Task: estimate the DFT (LDA) result for GaInCo4Fe2 [P4/mmm].
Answer: density of states within about 0.4 eV of the Fermi level 0.831 states/eV per atom, spin polarisation near the Fermi level -42.42 % and largest spin moment on one atom 2.759 μB